First-principles data

Calculations on a nearest-neighbor Sn_Hf–S_O pair in baddeleyite-type HfO₂ with DFT-HSE06 (remark: a level of S_O–Sn_Hf may be missing) yield a metastable E(+5/+4) - E_VBM of 0.18 eV, a metastable E_CBM - E(+5/+4) of 5.50 eV, a metastable E(+4/+3) - E_VBM of 2.23 eV, a metastable E_CBM - E(+4/+3) of 3.46 eV, a metastable E(+3/+2) - E_VBM of 0.91 eV and a metastable E_CBM - E(+3/+2) of 4.78 eV.